Formula & Space group & Case & Method & Remark & Result \\
\hline
inverse spinel Mg2SnO4 & Imma & V on Sn's site & r²SCAN with HSE06 band edges & - & emission width at 300 K (electron capture at charge +1) 0.64 eV \\
monoclinic Ga2S3 & Cc & Ga antisite on the S site, on the 4a site, fractional coordinates 0.2, 0.09, 0.63 & r²SCAN with HSE06 band edges & further charges may be stable & emission width at 300 K (hole capture at charge 0) 0.40 eV \\
monoclinic Ba3F3N & P2_1/m & F interstitial & r²SCAN with HSE06 band edges & further charges may be stable & emission width at 300 K (electron capture at charge 0) 0.45 eV \\
lapieite (CuNiS3Sb) & - & vacancy on the S sublattice, on the 4a site, fractional coordinates 0.21, 0.13, 0.91 & r²SCAN with HSE06 band edges & further charges may be stable & emission width at 300 K (electron capture at charge +1) 0.40 eV \\
SiSe2 & I-42d & interstitial Se & r²SCAN+rVV10 with HSE06 band edges & further charges may be stable & emission width at 300 K (electron capture at charge +1) 0.30 eV \\
wurtzite CdSe & P6_3mc & Se interstitial & r²SCAN+rVV10 with HSE06 band edges & - & emission width at 300 K (electron capture at charge +1) 0.31 eV \\
orthorhombic As4Mg5Rb2 & Cmcm & vanadium replacing Mg, 8f site, fractional coordinates 0, 0.36, 0.61 & r²SCAN+rVV10 with HSE06 band edges & - & emission width at 300 K (electron capture at charge +1) 0.29 eV \\
Dy2O3 & Ia-3 & interstitial Al & DFT-HSE06 & - & emission width at 300 K (hole capture at charge +2) 0.62 eV \\